| Compound | Space group | Theory | Density of states N(E) averaged over approximately E$_{F}$ ± 0.2 eV [states/eV per atom] |
|---|---|---|---|
| Ga4 Ir5 Ru1 | #123 | r²SCAN+SOC | 0.475 |